Computed values

Crystal, Space group, Case, Functional, Result
aluminum arsenide (AlAs), "F-43m, cubic", "Cu_i at the 90° Al-core Shockley partial, Burgers vector 1/6⟨112⟩, line along ⟨110⟩, glide plane (111), core structure: glide set, with the double-period reconstruction, one defect per 16.1 Å of line", r²SCAN, "shortest interatomic distance to Cu at the core in charge state +1 2.39 Å; Löwdin atomic charge of Cu at the dislocation core (defect charge state +1) 0.76 e; distance of the lowest-energy site from the dislocation core centre, charge state +1 1.4 Å; Voronoi excess volume, before segregation, of its most favourable core site at charge +1 0.8 %"
silicon carbide (SiC), "P6_3mc, hexagonal", "substitutional Cu on the Si site at the C core of the vacancy Frank partial, polytype 4H, Burgers vector b = 1/4[0001], line sense ⟨11-20⟩, fault lying in (0001), best core structure located, defects 12.3 Å apart along the core", r²SCAN, "nearest-neighbor distance of Cu in bulk, q = -1 1.99 Å; Löwdin partial charge of Cu in the bulk for the -1 charge state 1.12 e; m_Hirshfeld(Cu) in the bulk, q = -1 0.62 μB"